Simulation summary

formula & space group & system & theory & remark & result \\
\hline
m-Hf$_{0.5}$Zr$_{0.5}$O$_2$ (100) slab in vacuum (P21/c, 6 cation layers) & - & Hf/Zr in alternate layers, double-sided adsorption, 2 NH$_3$ per side, cell area 27 Å² & one-shot HSE06 on r2SCAN+rVV10 orbitals and geometries & not checked against measurements; sensitive to the arrangement of H; the k-mesh can miss a band edge & electron affinity (from the bulk band edge, mean of both faces) -0.26 eV \\
gallium(III) arsenide (GaAs) & F$\bar{4}$3m & B_Ga at the (111) extrinsic stacking fault, charge state 0, relative to its bulk site & PBEsol on rescaled r2SCAN geometries (VASP) & not checked against measurements & site energy (1.2 Å from the fault's middle towards the anion face, in cubic stacking) -0.005 eV; site energy (2.0 Å from the fault's middle towards the cation face, in hexagonal stacking) 0.039 eV; site energy (5.3 Å from the fault's middle towards the cation face, in cubic stacking) -0.011 eV \\
zinc-blende SiGe & F$\bar{4}$3m & antimony-on-silicon substitution complexed with a germanium vacancy, chemically ordered alloy, total spin moment of 1 μ_B in the 0 charge state and 0 μ_B in the -1 charge state & r²SCAN & the same atoms are lower as another defect; may be a broken-symmetry spin state; it has rearranged away from the named sites & mass-weighted displacement ΔQ between the charge states (0/-1) 8.82 amu^½ Å; largest displacement of an atom between the charge states (0/-1) 0.63 Å \\
scandium-doped wurtzite GaN (33.3% of cation sites) & - & no applied stress, one SQS realization with cell contents Ga$_{32}$Sc$_{16}$N$_{48}$ & r2SCAN+rVV10 & - & lattice constant a 3.299 Å; lattice constant c 5.190 Å \\
YCuP$_2$ (yttrium copper phosphide) & P4/nmm & DFT-r2SCAN optimised crystal structure & r2SCAN + SOC + Boltzmann transport with a constant mean free path & the same calculation in r2SCAN missed its lab check; the mean Hall coefficient's sign depends on the scattering that is assumed; so anisotropic that a polycrystal's value can lie far from the mean; numerically unsure, as it hardly conducts in one direction & ordinary weak-field Hall coefficient at 295 K (negative if electron-like) (field along a) 1.30 ×10⁻¹⁰ m³/C; ordinary weak-field Hall coefficient at 295 K (negative if electron-like) (field along c) 2.04 ×10⁻¹⁰ m³/C; ordinary weak-field Hall coefficient at 295 K (negative if electron-like) (averaged over directions) 1.55 ×10⁻¹⁰ m³/C \\
hydroxylated monoclinic HfO2(-111), with 2.3 terminal OH and 2.3 bridging OH per nm² & - & reaction O-H* + O-HfI3* → (O)2HfI2* + HI (later ligand exchange; following O-H* + HfI4 → O-HfI3* + HI; the grafted Hf is bonded to two O and one OH of the surface), 1.31 nm² cell & RPBE//r2SCAN+rVV10 & r2SCAN+rVV10 missed its lab check on barriers & activation barrier 1.08 eV; reverse barrier (from the adsorbed products) 0.21 eV; overall barrier (largest rise from any state to a later one, desorption included) 1.08 eV \\
monolayer of MoS2, then modified (added O: 0.7 per nm²) & - & recoil ejection of SO from the surface, COM kick to SO along the outward normal, 3 S-Mo bonds to slab, group's S at depth 1.47 Å from topmost atom, A$_{cell}$ = 1.40 nm², T = 0 K & r2SCAN+rVV10 on r2SCAN geometries & not checked against measurements & frozen-atom removal energy (to take neutral SO far away with every atom frozen) 3.91 eV \\
bare TiN(100) & - & reaction Ru(EtCp)2 → C14H17Ru* + H* (by C-H scission, on the surface's metal atoms; Ru(EtCp)2 = bis(ethylcyclopentadienyl)ruthenium) at a full inhibitor layer of butanal (bound by butanal → C4H7O* + ½ H2; 5.6 per nm²), less one molecule per cell,, 1.78 nm² cell & optB88-vdW//r2SCAN+rVV10 & not checked against measurements; a higher saddle may lie on the way; an unconfirmed saddle & transition-state energy (relative to the separated reactants) 1.45 eV; activation barrier (from the adsorbed state) 2.29 eV; shift of the transition-state energy by the inhibitor (inhibited less uninhibited surface, each at its best site) 1.23 eV \\